formula & symmetry & method & remark & enthalpy of mixing ΔH$_{mix}$ from the Pm end members Ge$_8$SSe$_5$Te$_2$ and Sn$_8$SSe$_5$Te$_2$ [meV atom⁻¹] \\
\hline
Sn$_4$Ge$_4$SSe$_5$Te$_2$ & Pm, #6 & rev-vdW-DF2 & doubtful: the cell and its end members may not have kept one structure & 18.64 \\